compound & observed & functional & calculated bandgap Eg from the GLLB-SC potential [eV] \\
\hline
cadmium germanium phosphide chalcopyrite & band gap 1.8 eV (0 K) & GLLB-SC & 1.56 \\